First-principles data

Calculations on ZrRuCo4 (F-43m) with DFT-LDA yield a density of states within about 0.2 eV of the Fermi level of 1.265 states/eV per atom, a spin polarisation near the Fermi level of -43.61 % and a largest spin moment on one atom of 1.386 μB. With DFT (PBEsol), we obtain for Pt2FeNi (Imm2) a density of states within about 0.2 eV of the Fermi level of 0.974 states/eV per atom, a mean Fermi velocity of 2.793 10⁵ m/s, a spin polarisation near the Fermi level of -43.42 % and a largest spin moment on one atom of 3.025 μB. With hybrid DFT (HSE06), we obtain for SrAuIn (Pnma) (+2.25% biaxial strain in the (001) plane) a computed band gap of 0.00 eV. With DFT (r2SCAN), we obtain for B1 CeN (-1% biaxial strain in the (111) plane) a lattice constant a of 5.017 Å, a density of 8.110 g/cm³, a mean distance to the nearest neighbour of 2.508 Å, a shortest distance from N to its first shell of neighbours of 2.508 Å, a longest distance from N to its first shell of neighbours of 2.508 Å and a strain normal to the (111) plane of 0.846 %. When unstrained CeN (NaCl type, Fm-3m) is measured, a = 5.01 Å. When unstrained CeN (cubic, Fm-3m) is measured, the density is 8.09 g/cm³ (theoretical density). With DFT-LDA, we obtain for MnFe4Al3 (P4/mmm) (+2% uniaxial strain along [001]) (remark: doubtful) a magnetic moment of 0.09 μB per atom. Calculations on TaNbN2 (Cm) with DFT (PBEsol) yield a volume of 12.8 Å³ per atom. Calculations on MgPbMn2Te4 (R3m) (on the lattice of MgHgMn2Te4) with HSE12s yield a magnetic moment of 1.25 μB per atom. Calculations on NiAs-type NbS (P63/mmc) with MVS yield a density of states within about 0.2 eV of the Fermi level of 0.666 states/eV per atom and a mean Fermi velocity of 5.305 10⁵ m/s. With HSE03, we obtain for WPdSi (Pnma) (on the lattice of TiPdSi) a density of states within about 0.4 eV of the Fermi level of 0.417 states/eV per atom. With RPA@r2SCAN, we obtain for HfMoCN (P3m1) a formation energy of -0.44 eV per atom. Calculations on Ag3Al5 (Pmmm) with vdW-DF3-opt2 yield a density of states within about 0.2 eV of the Fermi level of 0.354 states/eV per atom. With DFT (r2SCAN), we obtain for CuGaCl4 (I-4) an elastic constant C33 of 24.00 GPa, an elastic constant C44 of 11.45 GPa, a Poisson's ratio (Hill average) of 0.217, a longitudinal speed of sound in a polycrystal of 2.564 km/s, a transverse speed of sound in a polycrystal of 1.542 km/s and an elastic Debye temperature of 173.6 K. With DFT (PBEsol), we obtain for RbMgCrBr6 (P312) a volume of 32.7 Å³ per atom. Calculations on NpAsTe (P4/nmm) with DFT (r2SCAN) yield a density of states within about 0.2 eV of the Fermi level of 1.385 states/eV per atom, a spin polarisation near the Fermi level of 88.51 % and a largest spin moment on one atom of 3.487 μB. With hybrid DFT (HSE06), we obtain for CaMg2Ge2 (I4/mmm) (on the lattice of BaMg2Ge2) a computed band gap of 0.00 eV. With DFT-LDA, we obtain for Cd2NiO3 (P-3m1) a density of states within about 0.2 eV of the Fermi level of 0.240 states/eV per atom, a spin polarisation near the Fermi level of 32.97 % and a largest spin moment on one atom of 1.442 μB. With DFT (PBEsol), we obtain for La2YAu3O6 (C2/m) a hole mass (harmonic mean over directions) of 1.334 m_e. With DFT (PBEsol), we obtain for CoPt2Pd5 (I4/mmm) (spins alternating (110) planes) a density of states within about 0.4 eV of the Fermi level of 1.496 states/eV per atom and a largest spin moment on one atom of 2.135 μB. With DFT (r2SCAN), we obtain for Mn2FeIr2CoGa2 (P-4m2) (remark: doubtful) a formation energy of -0.33 eV per atom. With SevenNet-0 (machine-learned potential), we obtain for Mo3PtNi2 (Cmmm) (remark: doubtful: it relaxed to a cell whose proportions differ from the given one's by over 8%) a formation energy of -0.19 eV per atom. With mBEEF, we obtain for V2Au (C2/m) (+1% biaxial strain in the (100) plane) a density of states within about 0.2 eV of the Fermi level of 0.990 states/eV per atom. With PBEsol+DMFT, we obtain for WCrNi6 (Pmm2) (-1% uniaxial strain along [010]) a largest lasting moment of a d shell in the paramagnet of 1.667 μB, a largest instantaneous moment of a d shell of 2.627 μB and a mass enhancement of the quasiparticles of 2.043. With DFT (r2SCAN), we obtain for K3Ba6SbP2O3 (C2/m) a formation energy of -1.63 eV per atom. With HSEsol, we obtain for Sn4Hg2S3Te3 (Pm) a computed band gap of 0.80 eV.